Calculated properties

[a mean-field microkinetic model on rev-vdW-DF2 (worse than guessing on published processes)] Ir growth on Ir(100) by thermal ALD with alternating pulses of Ir(Cp)(COD) and H2O, doses: 10 Pa for 2 s then 100 Pa for 10 s, with 5 s purges, cod: 1,5-cyclooctadiene (remark: this model missed its lab check; the model has no sink for the precursor's carbon, so any that stays limits growth; rests on which adsorbates are assumed to crowd each other; the precursor may go on decomposing, so the real window may end far lower; the film may be impure; near this end, the cycles swing, perhaps falsely, and their mean is taken): bottom of the ALD process temperature window, scan of 50–400 °C = 250 °C
[a mean-field microkinetic model on optB88-vdW//rev-vdW-DF2 (worse than guessing on published processes)] thermal Rh ALD (Rh(acac)(cod) + H2O) on Rh(100), doses: 10 Pa for 2 s then 100 Pa for 10 s, with 5 s purges, acac: acetylacetonate, cod: 1,5-cyclooctadiene (remark: this model missed its lab check; the model has no sink for the precursor's carbon, so any that stays limits growth; saturation is unsure, as dense layers rebuild the surface): bottom of the ALD process temperature window, scan of 50–400 °C = 225 °C
[a mean-field microkinetic model on optB88-vdW//rev-vdW-DF2 (worse than guessing on published processes)] MoSi2 thermal ALD using MoI4 first, Si2Cl6 second and H2 third, on the Mo/Si-terminated tetragonal MoSi2(110) substrate, doses: 10 Pa for 2 s then 100 Pa for 10 s then 100 Pa for 10 s, with 5 s purges (remark: this model missed its lab check; growth from the precursor alone may be false; some by-products' volatility is assumed): bottom of the ALD process temperature window, scan of 50–400 °C = 175 °C, T_max of the ALD window (temperature scan from 50 to 400 °C) = 400 °C